Simulation summary

Crystal	Space group	Theory	High-frequency dielectric constant ε_∞
Ag2KP	P4/nmm, #129	r2SCAN meta-GGA	8.43